Compound & Symmetry & Theory & Result \\
\hline
Ag$_2$Ga$_2$SeS$_3$ & C2, no. 5 & r2SCAN+SOC & Seebeck coefficient at zero doping and T = 900 K -618 uV/K \\
CaScAlSiO$_6$ & C2, no. 5 & r2SCAN meta-GGA & max. longitudinal piezo coefficient e 0.22 C m⁻²; effective d$_{33}$ along the optimum direction 1.6 pC/N; maximum shear piezoelectric charge constant 3.0 pC/N; abs(d$_h$) 0.5 pC/N; maximum longitudinal piezoelectric voltage coefficient 17.7 mV m/N; highest thickness coupling coefficient k_t² 0.3 % \\